{"compound": "SrMg2Rh", "space_group": "Cmcm", "system": "(001) surface, 8.0 Å film", "method": "DFT-r2SCAN", "mean nearest-neighbour (NN) spacing [Å]": 2.773, "distance between the top and bottom atomic planes of the slab [Å]": 6.870, "separation of the closest pair of atoms [Å]": 2.661}
{"compound": "Ca2Cu2Ga", "space_group": "C2/c", "system": "(010) surface plane, d_slab = 5.6 Å", "method": "DFT-r2SCAN", "mean nearest-neighbour (NN) spacing [Å]": 2.604, "distance between the top and bottom atomic planes of the slab [Å]": 4.647, "separation of the closest pair of atoms [Å]": 2.362}
{"compound": "Sr2Pd", "space_group": "Pnma", "system": "(001) surface plane, d_slab = 9.6 Å", "method": "DFT-r2SCAN", "mean nearest-neighbour (NN) spacing [Å]": 3.112, "distance between the top and bottom atomic planes of the slab [Å]": 9.145, "separation of the closest pair of atoms [Å]": 3.111}
{"compound": "Sr3SSe2", "space_group": "P-3m1", "system": "(11-20) surface plane, d_slab = 4.3 Å", "method": "DFT-HSE06", "mean nearest-neighbour (NN) spacing [Å]": 2.865, "distance between the top and bottom atomic planes of the slab [Å]": 2.301, "separation of the closest pair of atoms [Å]": 2.796}